Computed values

RuCp2 adsorbed on Ru(10-15) precovered with 11.8 H per nm², 1.69 nm² cell by r2SCAN+rVV10//rev-vdW-DF2 (remark: the same calculation in rev-vdW-DF2 missed its lab check on clean surfaces; an adsorbate's ring lies on the surface, and has nearly left its metal; an adsorbed state may be short-lived; it binds differently on the clean surface) => change in adsorption energy relative to the clean surface (positive = weaker binding) 1.20 eV
gaseous MnCp(CO)(CNMe), name: carbonyl(cyclopentadienyl)(methyl isocyanide)manganese by binary-encounter-Bethe (BEB) theory on G0W0 levels//ωB97X-D3(BJ) (remark: not checked against measurements; a ground state's spin is unsure) => maximum total EI cross section 27.5 Å², electron energy E_max at peak ionization cross section 78 eV
T-phase (P42/nmc) Hf₀.₅Zr₀.₅O₂ (110) film with 6 layers of metal ions and vacuum on both sides, hkl referred to a 3.6×3.6×5.2 Å cell, Hf/Zr alternating planes, each face with 1 × (2 N for 3 O) per 26 Å² by one-shot HSE06 on r2SCAN+rVV10 orbitals and geometries (remark: not checked against measurements; the bare film is only metastable; it may have no barrier to the lower form; only metastable) => energy to replace 3 O of the bare film with 2 N, using NH₃ and producing H₂O (negative if favored) 4.634 eV, ionisation potential shift relative to the clean slab (measured from the bulk valence band maximum, averaged over the two faces) -0.59 eV
CaF2 (Fm-3m), O on F's site next to a vacancy of F, in its lowest form at each charge by HSE06 (remark: not checked against measurements) => minimum principal component of the elastic dipole tensor for q = 0 (positive = expansive) -0.1 eV, second-largest principal component of the elastic dipole tensor for charge state 0 (positive if the defect expands the lattice) 1.0 eV, highest principal component of the elastic dipole tensor, P_max (charge state 0, positive for expansion of the host) 1.0 eV